First-principles data

Ru solute at the Σ13(510)[001] symmetric tilt grain boundary of fcc Cu, substitutional solute on the Cu site, 3.07 atoms nm⁻² by LDA (remark: the functionals differ on the solute's moment) → magnetic moment of the Ru solute 0.00 μB